Calculated properties

Within r2SCAN shifted to the HSE06 gap, Na2 Nb1 Se3 (P-1) is found to have a theoretical absorption onset relative to the band gap of 0.04 eV, a direct absorption onset at α = 10 μm⁻¹ of 1.54 eV, an α_dir(589 nm) of 6.2 per μm and a η_max of an ideal 0.5 μm thick solar cell (direct transitions only) of 30.8 %.
Within r2SCAN+rVV10 shifted to the HSE06 gap, Cs2CdNp3S8 (Cm) is found to have a theoretical absorption onset relative to the band gap of 0.04 eV, a direct absorption onset at α = 10 μm⁻¹ of 2.85 eV, an α_dir(589 nm) of 0.00 per μm and a η_max of an ideal 0.5 μm thick solar cell (direct transitions only) of 14.4 %.
Within r2SCAN+rVV10 shifted to the HSE06 gap, Ca1 Te4 Th1 Tl2 (P2/m) is found to have a theoretical absorption onset relative to the band gap of 1.13 eV, a direct absorption onset at α = 10 μm⁻¹ of 2.68 eV, an α_dir(589 nm) of 0.54 per μm and a η_max of an ideal 0.5 μm thick solar cell (direct transitions only) of 8.3 %.
H4 Np2 S1 (R-3m) was studied in r2SCAN shifted to the HSE06 gap, where its theoretical absorption onset relative to the band gap equals 0.02 eV, its direct absorption onset at α = 10 μm⁻¹ equals 2.39 eV, its α_dir(589 nm) equals 5.0 per μm and its η_max of an ideal 0.5 μm thick solar cell (direct transitions only) equals 23.2 %.
SnVSbO6 (P42nm) was studied in r2SCAN+U shifted to the HSE06 gap, where its theoretical absorption onset relative to the band gap equals 0.45 eV, its direct absorption onset at α = 10 μm⁻¹ equals 4.85 eV, its α_dir(589 nm) equals 0.00 per μm and its η_max of an ideal 0.5 μm thick solar cell (direct transitions only) equals 3.1 %.
Co1 Ir1 Si2 V2 (Pm) was studied in r2SCAN shifted to the HSE06 gap, where its theoretical absorption onset relative to the band gap equals 0.50 eV, its direct absorption onset at α = 10 μm⁻¹ equals 2.02 eV, its α_dir(589 nm) equals 21 per μm and its η_max of an ideal 0.5 μm thick solar cell (direct transitions only) equals 20.7 %.
Li2 Np1 Se4 Sn1 (P2/m) was studied in r2SCAN shifted to the HSE06 gap, where its theoretical absorption onset relative to the band gap equals 0.07 eV, its direct absorption onset at α = 10 μm⁻¹ equals 0.93 eV, its α_dir(589 nm) equals 5.9 per μm and its η_max of an ideal 0.5 μm thick solar cell (direct transitions only) equals 17.4 %.
Bi1 K2 Mg2 Sb1 (P4mm) was studied in r2SCAN shifted to the HSE06 gap + spin-orbit coupling, where its theoretical absorption onset relative to the band gap equals 0.21 eV, its direct absorption onset at α = 10 μm⁻¹ equals 2.24 eV, its α_dir(589 nm) equals 6.1 per μm and its η_max of an ideal 0.5 μm thick solar cell (direct transitions only) equals 27.4 %.
Ag1 Ga1 Te2 (I-42d) was studied in r2SCAN+rVV10 shifted to the HSE06 gap, where its theoretical absorption onset relative to the band gap equals 0.16 eV, its direct absorption onset at α = 10 μm⁻¹ equals 2.21 eV, its α_dir(589 nm) equals 7.6 per μm and its η_max of an ideal 0.5 μm thick solar cell (direct transitions only) equals 29.1 %.
Cd1 I6 In4 (P4/mnc) was studied in r2SCAN+rVV10 shifted to the HSE06 gap, where its theoretical absorption onset relative to the band gap equals 0.26 eV, its direct absorption onset at α = 10 μm⁻¹ equals 2.79 eV, its α_dir(589 nm) equals 0.14 per μm and its η_max of an ideal 0.5 μm thick solar cell (direct transitions only) equals 16.2 %.
Ag1 P1 Sr1 (I41md) was studied in r2SCAN shifted to the HSE06 gap, where its theoretical absorption onset relative to the band gap equals 0.41 eV, its direct absorption onset at α = 10 μm⁻¹ equals 1.96 eV, its α_dir(589 nm) equals 15 per μm and its η_max of an ideal 0.5 μm thick solar cell (direct transitions only) equals 13.4 %.
Ca3 Na2 Pa1 Te6 (C2/m) was studied in r2SCAN+rVV10 shifted to the HSE06 gap, where its theoretical absorption onset relative to the band gap equals 1.26 eV, its direct absorption onset at α = 10 μm⁻¹ equals 3.74 eV, its α_dir(589 nm) equals 0.00 per μm and its η_max of an ideal 0.5 μm thick solar cell (direct transitions only) equals 3.5 %.